Q: What does SOGGA give for Sr₂HfNbSe₆ (P4/mmm) (remark: doubtful: it includes the strain energy of another functional's geometry)?
A: The enthalpy of formation is -1.19 eV/atom.

Q: What does MS-B86bl give for Cu3AsS4 (P-43m) (+2% uniaxial strain along [001])?
A: The DOS near E_F (about ±0.2 eV) is 0.315 states/eV per atom, the energy relative to the unstrained structure is 1.302 meV atom⁻¹ and the longitudinal stress in uniaxial tension (+) or compression (−) is 1.369 GPa.

Q: What does PBEsol give for Al₂Ga₃N₃As₂ (C2) (-3% biaxial strain in the (001) plane)?
A: The atomic volume is 14.2 Å³/atom.

Q: What does r2SCAN give for CaRuPtSi₂ (I4̄m2)?
A: The enthalpy of formation is -0.95 eV/atom.

Q: What does r2SCAN give for Au2CdGeS4 (Pmn21) (+0.8% biaxial strain in the (100) plane)?
A: The a-axis lattice constant is 7.832 Å, the unit cell dimension b is 7.258 Å, the unit-cell parameter c is 6.640 Å, the theoretical density is 6.223 g/cc, the average nearest-neighbour interatomic distance is 2.298 Å and the shortest bond length from Cd to its first coordination sphere is 2.543 Å.

Task: estimate the PBEsol+DMFT result for V₂Sn₃Te₁₀ (C2/m).
Answer: calculated E_g 0.00 eV

Q: What does r2SCAN give for Pb₃V₂O₇ (I4/mmm)?
A: The DOS near E_F (about ±0.4 eV) is 0.330 states/eV per atom, the spin polarization near E_F is 98.48 % and the largest single-site spin moment (m_max) is 1.048 μ_B.

Task: estimate the MACE-MPA-0 (machine-learned potential) result for Sr₂CoH₅ (I4mm) (on the lattice of Sr2IrH5).
Answer: C44 20.27 GPa, ν_H 0.192, polycrystalline longitudinal elastic wave velocity v_l 4.347 km/s, S-wave velocity of the polycrystalline material 2.683 km/s and Debye temperature Θ_D from the average sound velocity 365.0 K

Q: What does r2SCAN+rVV10 give for gray As (R-3m) (+1.5% uniaxial strain along [11-20])?
A: The energy relative to the unstrained structure is 1.277 meV atom⁻¹ and the longitudinal stress in uniaxial tension (+) or compression (−) is 1.323 GPa.

Task: estimate the LDA result for HfTiN₂O (I4mm) (remark: doubtful).
Answer: electron band mass 0.31 mₑ

Q: What does HSE06 give for KSeO₄ (P1̄) (+1.5% uniaxial strain along [100])?
A: The calculated E_g is 5.70 eV.

Task: estimate the PBEsol result for LiNbCoAl (F4̄3m).
Answer: atomic volume 12.8 Å³/atom

Q: What does OFR2 give for Mn2CSb (P63/mmc)?
A: The atomic volume is 13.3 Å³/atom.

Task: estimate the AM05 result for Hf3PbO (Cmcm) (remark: doubtful: it includes the strain energy of another functional's geometry).
Answer: enthalpy of formation -1.00 eV/atom

Task: estimate the r2SCAN result for AgZnGaSe3 (Cm) (+1% uniaxial strain along [010]).
Answer: energy relative to the unstrained structure 0.478 meV atom⁻¹ and longitudinal stress in uniaxial tension (+) or compression (−) 0.624 GPa

Task: estimate the TM result for Ti6Sc2N (P-3m1) (remark: doubtful: the average over energy may be far from the value at the Fermi level itself, and can even change the other way).
Answer: DOS near E_F (about ±0.2 eV) 1.056 states/eV per atom

Q: What does vdW-DF give for CrN2 (P-6m2)?
A: The G_H is 220.2 GPa, the E_VRH is 531.8 GPa, the C11 is 485.0 GPa, the C12 is 153.1 GPa and the C13 is 128.7 GPa.

Q: What does r2SCAN give for Pd₁₂In₃Sn (P4/mmm) (on the lattice of Ag12In3Sn)?
A: The average nearest-neighbour interatomic distance is 2.953 Å and the Pd-site bond length averaged over the 12 nearest neighbours is 2.968 Å.

Q: What does rVV10 give for C₆H₁₇BiN₂O₅ (P1̄)?
A: The atomic volume is 8.8 Å³/atom.

Task: estimate the MACE-MPA-0 (machine-learned potential) result for Mn₂PtPdNi₄ (Pmm2) (remark: without LO-TO splitting).
Answer: maximum zone-center phonon frequency (no LO-TO splitting) 244 cm⁻¹

Q: What does r2SCAN give for V3CoN2 (P63/mmc) (remark: doubtful)?
A: The DOS near E_F (about ±0.4 eV) is 0.759 states/eV per atom, the spin polarization near E_F is -1.35 % and the largest single-site spin moment (m_max) is 1.763 μ_B.

Q: What does r2SCAN give for Mg₂CuInSe₄ (P1) (Cm order with 46% unlike pairs)?
A: The a-axis lattice constant is 4.174 Å, the unit cell dimension b is 7.216 Å, the unit-cell parameter c is 7.930 Å, the theoretical density is 4.435 g/cc and the average nearest-neighbour interatomic distance is 2.501 Å.

Q: What does PBEsol give for HfCuGa₂ (Cmcm)?
A: The DOS near E_F (about ±0.2 eV) is 0.472 states/eV per atom.

Q: What does r2SCAN give for AlTa₂Nb₄ (C2/m)?
A: The calculated E_g is 0.00 eV.